DFT results

Calculations on oxygen vacancy in amorphous indium–gallium–zinc oxide (In:Ga:Zn atomic ratio 2:1:2) (161-atom sample no. 5, Fermi level at the conduction band minimum, against ½O2) with DD-PBE0 (remark: a learned potential made the glass; not checked against measurements) yield a formation energy at the most stable site in charge state 0 of 2.40 eV. With rev-vdW-DF2 with spin-orbit coupling, we obtain for antiparallel bilayer HfSe$_{2}$ with AbC AcB stacking (at +4% biaxial strain, sites lettered from the bottom, anions in capitals) (remark: not checked against measurements) a calculated E$_{gap}$ of 0.68 eV. With B3LYP-D4/C-PCM with no outer waters, we obtain for the aqueous [Hf(C$_{2}$H$_{4}$NO$_{2}$)$_{2}$(OH)$_{2}$(H$_{2}$O)] complex (pentagonal bipyramidal, singlet, ligand bound by 2 amine N and 2 carboxyl O; ligand, in any protonation state: glycinate) a shortest Hf–O(carboxyl) bond length of 2.164 angstrom, a longest Hf–O(carboxyl) bond length of 2.208 angstrom, a shortest bond length from Hf to the ligand's amine N of 2.356 Å, a longest bond length from Hf to the ligand's amine N of 2.396 Å, a d$_{min}$(Hf–OH) of 2.005 angstrom and a Hf–OH bond length (max) of 2.012 angstrom. Calculations on a lone Mo adatom on the Bi-alloyed Cu(111) surface, with Bi in 25% of top-layer sites with RPBE (remark: not checked against measurements; the adatom is metastable, as it's lower once it enters or rearranges the surface; functionals disagree on its spin; the added element's arrangement is assumed) yield a surface migration energy by the hopping mechanism, easiest direction of 0.467 eV and an energy barrier for the exchange mechanism with a surface atom of 0.689 eV. Calculations on gaseous Nb(NH2)4 (name: tetraamidoniobium) with binary-encounter-Bethe (BEB) theory on Hartree-Fock orbitals with an ωB97M-V threshold (remark: not checked against measurements; Hartree-Fock's electronic state may differ from DFT's) yield a peak electron-impact total ionization cross section (TICS) of 15.5 Å² and an electron impact energy at maximum σ$_{ion}$ of 76 eV. Calculations on a free-standing (001) slab of polar orthorhombic (Pca21) HfO$_{2}$ with 12 cation layers (polar axis c, bare, faces named by its polarization as cut) with one-shot HSE06 on r2SCAN+rVV10 orbitals and geometries (remark: not checked against measurements) yield a parent-crystal ΔE vs. bulk monoclinic (P21/c) of 71.9 meV per cation. Calculations on the etch step (*O)GeF3 + H2O(g) → *OH + GeF3(OH)(g) (H2O breaking the last Ge-O back bond; once the site has reacted with 2 HF; Ge in place of the reacting Si atom; the site also has a dative bond to *OH) on (101) surface of α-cristobalite SiO$_{2}$ with a single-silanol density of 4.9 nm⁻² (1.63 nm² cell) with rev-vdW-DF2//r2SCAN+rVV10 (remark: r2SCAN+rVV10 missed its lab check on barriers) yield an E$_{act}$ (adsorbed reactants → TS) of 0.98 eV, a TS energy relative to isolated reactants of 0.16 eV, a backward barrier from the surface-bound products of 0.82 eV and an effective barrier (largest energy rise from an earlier to a later state along the pathway, including desorption) of 0.98 eV. With optB88-vdW//rev-vdW-DF2, we obtain for cyclo[CCCHCHCHCH] in the adsorbed state on the (210) facet of TiSi terminated by silicon (Miller indices for b < c < a) (remark: the same calculation in rev-vdW-DF2 missed its lab check) a formation energy ΔE$_{f}$ with respect to gaseous CH$_{4}$ and H$_{2}$ of 6.65 eV. With r2SCAN+rVV10, we obtain for (diisopropylamino)silane adsorbed on a full inhibitor layer of butanethiol (bound by BuSH → C4H9S* + ½ H2; 5.7 per nm²), less one molecule per cell, on Ru (0001), bare (1.57 nm² cell) a shortest H(molecule)–H(inhibitor) distance of 2.30 angstrom, a height of the precursor Si atom above the topmost heavy atom of the undisturbed layer of 1.4 angstrom and a net Bader charge of the adsorbed molecule of 0.00 e. Calculations on the reaction Mg* + 2 F* + 2 CO(g) → Mg vacancy + MgF2(CO)2(g) at a top Mg atom (originally bonded to 5 F) on (110) MgF$_{2}$ surface (1.58 nm² cell) with rev-vdW-DF2//r2SCAN+rVV10 (remark: not checked against measurements) yield a net reaction energy per atom removed of 4.64 eV. Calculations on O* on clean Ge(100) (asymmetric-dimer p(2×2) phase) (coverage 0.78 per nm²) with r2SCAN+rVV10 (remark: a bond of the surface opens) yield a Bader charge on the adsorbate (net, positive for electron loss) of -1.25 e, an E$_{vac}$(after adsorption) − E$_{vac}$(before adsorption) of 0.05 eV and an unsigned net spin moment of the adsorbate by Hirshfeld population analysis of 0.00 μB. With PBEsol on rescaled r2SCAN geometries, we obtain for a single O atom inserted into amorphous Ta$_{36}$Si$_{14}$N$_{50}$ (mean over cells, without zero-point energy) (remark: not checked against measurements; one hop may have a higher saddle; the chain of hops may not join up in DFT; a cell of the glass isn't fully settled; leaves out a cell with no converged saddle; for H in metallic glasses such barriers are mostly above the measured ones; a learned potential made the glass) an activation energy for permeation per atom relative to triplet O$_{2}$ gas of -1.62 eV.